Computed values

r2SCAN+rVV10 gives triclinic Y4C4Te in P-1, no. 2 an E_form of -0.66 eV atom⁻¹.